DFT results

We ran a thermal average over PBEsol's bands (fitted to HSE06's, with spin-orbit coupling) on CuZn2AlSe4 [I-42m] and found that its valence-band conductivity effective mass based on HSE06 bands is 0.847 m_e.
We ran a thermal average over PBEsol's bands (fitted to HSE06's, with spin-orbit coupling) on tetragonal BaO2 [I4/mmm] (carriers: holes) and found that its valence-band conductivity effective mass based on HSE06 bands is 2.958 m_e.